DFT results

Q: What does r²SCAN give for ZrPO₄F in C2/c, no. 15 (600 K)?
A: The median speed (heat carriers along the worst direction) is 1.6 km/s and the median lifetime (heat carriers along the worst direction) is 2.1 ps.